Computed values

| Crystal | System | Theory | Remark | Segregation energy from a substitutional site in bulk CoSi2 (negative if bound) (most stable site) [eV] |
|---|---|---|---|---|
| Co-site Ta at the Σ11 symmetric tilt grain boundary with (113) boundary plane and [1-10] tilt axis in fluorite CoSi$_2$ | Γ = 1/0.94 atoms/nm² | RPBE | not checked against measurements | -1.59 |